Simulation summary

We ran LDA on Cu4CoSnSiS7 in P1 (remark: not the ground state) and found that its largest single-site spin moment (m_max) is 1.923 Bohr magnetons.

When the (100) surface of Ba2HfSe4 in I4/mmm (12.8 Å film) is calculated with HSE06, the ionization energy is 4.88 eV.

We ran PBEsol on Nb1 Pt8 in No. 139 and found that its formation energy from the elements is -0.40 eV/atom.

We ran r²SCAN on Gd substituting for Hf in rock-salt HfC in Fm-3m (1 in 16) and found that its energy of substitution is 2.65 eV.